Simulation summary

| formula | case | method | remark | result |
|---|---|---|---|---|
| amorphous In-Zn oxide (In:Zn = 1:5) | O atom (bonded to 4 Zn; 3.63 Å from the defect) at an O vacancy (charge +2; the missing O was bonded to 4 Zn; nearest metals Zn at 2.0 Å, Zn at 2.1 Å, Zn at 2.3 Å, Zn at 2.5 Å and Zn at 3.3 Å) | r2SCAN | such values missed their lab check; a learned potential made the glass; includes a lasting rearrangement of the glass | ¹⁷O NMR quadrupolar coupling parameter C_Q -2.65 MHz; electric-field-gradient (EFG) asymmetry η 0.59 |
| amorphous Ga-Zn oxide (Ga:Zn = 2:1) | O atom (bonded to 2 Ga and 1 Zn at 1.84 to 2.05 Å), defect-free, quenched sample 5 | HSE06 on r2SCAN geometries | such values missed their lab check; a learned potential made the glass | ¹⁷O NMR quadrupolar coupling parameter C_Q -5.35 MHz |
| amorphous In-Ga-Zn oxide (In:Ga:Zn = 2:3:1) | O atom (bonded to 2 In, 1 Ga and 1 Zn; 2.77 Å from the defect) at an O vacancy (charge 0; the missing O was bonded to 2 In, 1 Ga and 1 Zn; nearest metals In at 1.9 Å, Ga at 2.2 Å, Zn at 2.4 Å, In at 2.8 Å and Ga at 3.5 Å) | r2SCAN | such values missed their lab check; a learned potential made the glass | ¹⁷O NMR quadrupolar coupling parameter C_Q 3.14 MHz; electric-field-gradient (EFG) asymmetry η 0.66 |
| amorphous indium gallium oxide with an atomic In:Ga ratio of 1:2 | O atom (bonded to 1 In and 2 Ga at 1.85 to 2.15 Å), quenched structure 3, no defects | HSE06 on r2SCAN geometries | such values missed their lab check; a learned potential made the glass | ¹⁷O NMR quadrupolar coupling parameter C_Q 6.42 MHz |
| amorphous In-Ga-Zn-O (In:Ga:Zn = 5:1:3) | O atom (bonded to 1 In, 1 Ga and 2 Zn; 2.60 Å from the defect) at an O vacancy holding two H (charge 0; as two H on metals; the missing O was bonded to 2 In and 2 Zn; nearest metals In at 2.1 Å, Zn at 2.3 Å, In at 2.4 Å, Zn at 2.6 Å and Zn at 3.7 Å) | LAK on r2SCAN geometries | such values missed their lab check; a learned potential made the glass | ¹⁷O NMR quadrupolar coupling parameter C_Q -1.36 MHz |
| amorphous In-Ga-Zn-O (In:Ga:Zn = 3:1:2) | O atom (bonded to 3 In and 1 Ga; 2.78 Å from the defect) at an O vacancy holding two H (charge 0; as two H on metals; the missing O was bonded to 2 In, 1 Ga and 1 Zn; nearest metals In at 2.0 Å, In at 2.2 Å, Ga at 2.3 Å, Zn at 2.8 Å and Ga at 3.3 Å) | LAK on r2SCAN geometries | such values missed their lab check; a learned potential made the glass; includes a lasting rearrangement of the glass | ¹⁷O NMR quadrupolar coupling parameter C_Q -2.76 MHz |
| amorphous In-Ga-Zn-O (In:Ga:Zn = 1:3:6) | O atom (neighbours Ga at 1.90 Å (which has 4 O), Zn at 1.97 Å (4 O), Zn at 2.02 Å (4 O), Zn at 2.09 Å (4 O); 1.88 Å from the defect) at an O vacancy (charge +2; the missing O was bonded to 1 Ga and 2 Zn; nearest metals Zn at 1.8 Å, Ga at 2.4 Å, Zn at 2.5 Å, Zn at 2.7 Å and Ga at 2.8 Å) | HSE06 on r2SCAN geometries | such values missed their lab check; a learned potential made the glass; includes a lasting rearrangement of the glass; the sign means little, as η is near 1 | ¹⁷O NMR quadrupolar coupling parameter C_Q -2.90 MHz; electric-field-gradient (EFG) asymmetry η 0.77 |
| amorphous In-Ga-Zn oxide (In:Ga:Zn = 10:1:1) | O atom (of a hydroxyl; neighbours In at 2.25 Å (which has 6 O), In at 2.27 Å (6 O), In at 2.28 Å (6 O); H at 0.983 Å; 0.98 Å from the defect) at interstitial H (charge +1; as a hydroxyl; nearest metals In at 2.8 Å, In at 2.9 Å, In at 2.9 Å, In at 3.0 Å and In at 3.0 Å) | HSE06 on r2SCAN geometries | such values missed their lab check; a learned potential made the glass; includes a lasting rearrangement of the glass | ¹⁷O NMR quadrupolar coupling parameter C_Q -5.36 MHz; electric-field-gradient (EFG) asymmetry η 0.12 |
| amorphous gallium zinc oxide with an atomic Ga:Zn ratio of 1:2 | O atom (bonded to 1 Ga and 3 Zn; 2.95 Å from the defect) at an O vacancy (charge 0; the missing O was bonded to 1 Ga and 2 Zn; nearest metals Ga at 1.5 Å, Zn at 1.5 Å, Zn at 1.9 Å, Ga at 3.0 Å and Zn at 3.3 Å) | HSE06 on r2SCAN geometries | such values missed their lab check; a learned potential made the glass | ¹⁷O NMR quadrupolar coupling parameter C_Q -1.41 MHz |
| non-crystalline Ga₂O₃ | O atom (bonded to 3 Ga; 2.80 Å from the defect) at interstitial H (charge -1; as H on metal; nearest metals Ga at 1.6 Å, Ga at 1.8 Å, Ga at 2.8 Å, Ga at 2.8 Å and Ga at 3.0 Å) | r2SCAN | such values missed their lab check; a learned potential made the glass; usually not the lowest form at this charge; includes a lasting rearrangement of the glass | ¹⁷O NMR quadrupolar coupling parameter C_Q 4.89 MHz; electric-field-gradient (EFG) asymmetry η 0.18 |
| amorphous In-Ga-Zn oxide (In:Ga:Zn = 4:1:1) | O atom (bonded to 3 In at 2.01 to 2.29 Å), defect-free, quenched sample 7 | r2SCAN | such values missed their lab check; a learned potential made the glass | ¹⁷O NMR quadrupolar coupling parameter C_Q 5.35 MHz; electric-field-gradient (EFG) asymmetry η 0.84 |
| non-crystalline In₂O₃ | O atom (bonded to 4 In; 3.76 Å from the defect) at interstitial H (charge +1; as a hydroxyl; nearest metals In at 2.4 Å, In at 2.7 Å, In at 2.7 Å, In at 2.8 Å and In at 2.8 Å) | r2SCAN | such values missed their lab check; a learned potential made the glass | ¹⁷O NMR quadrupolar coupling parameter C_Q 2.15 MHz; electric-field-gradient (EFG) asymmetry η 0.19 |
| amorphous In-Zn oxide (In:Zn = 1:1) | O atom (bonded to 4 In; 2.47 Å from the defect) at interstitial H (charge +1; as a hydroxyl; nearest metals Zn at 2.2 Å, In at 2.6 Å, In at 2.7 Å, In at 2.7 Å and In at 2.9 Å) | HSE06 on r2SCAN geometries | such values missed their lab check; a learned potential made the glass | ¹⁷O NMR quadrupolar coupling parameter C_Q -1.53 MHz |
| amorphous Ga-Zn oxide (Ga:Zn = 1:5) | O atom (bonded to 1 Ga and 2 Zn; 3.31 Å from the defect) at an O vacancy (charge 0; the missing O was bonded to 4 Zn; nearest metals Zn at 1.6 Å, Zn at 1.7 Å, Zn at 1.7 Å, Zn at 2.0 Å and Zn at 3.1 Å) | r2SCAN | such values missed their lab check; a learned potential made the glass | ¹⁷O NMR quadrupolar coupling parameter C_Q 5.27 MHz; electric-field-gradient (EFG) asymmetry η 0.35 |
| amorphous In-Ga-Zn-O (In:Ga:Zn = 1:4:1) | O atom (bonded to 3 Ga at 1.83 to 1.95 Å), quenched structure 4, no defects | HSE06 on r2SCAN geometries | such values missed their lab check; a learned potential made the glass | ¹⁷O NMR quadrupolar coupling parameter C_Q 5.04 MHz |
| amorphous In-Ga-Zn-O (In:Ga:Zn = 2:1:3) | O atom (bonded to 3 In; 2.93 Å from the defect) at an O vacancy holding two H (charge 0; as two H on metals; the missing O was bonded to 1 Ga and 3 Zn; nearest metals Zn at 1.9 Å, Zn at 2.0 Å, Zn at 2.5 Å, Ga at 3.2 Å and Zn at 3.3 Å) | r2SCAN | such values missed their lab check; a learned potential made the glass | ¹⁷O NMR quadrupolar coupling parameter C_Q 5.20 MHz; electric-field-gradient (EFG) asymmetry η 0.41 |